First-principles data

We ran PBEsol on HSE06 geometries on a pair made of gallium-site beryllium and gallium-site zinc in wurtzite GaN [P6$_3$mc] (charge -1, spin 1/2, about C1 symmetry, nucleus: Ga with 4 N at 1.94 to 1.97 Å, 3.45 Å from the atom with the most spin) and found that its quadrupole coupling eQVzz/h of ⁶⁹Ga is -9.53 MHz and its net spin on the atom (in its Voronoi cell) is -0.001 electrons.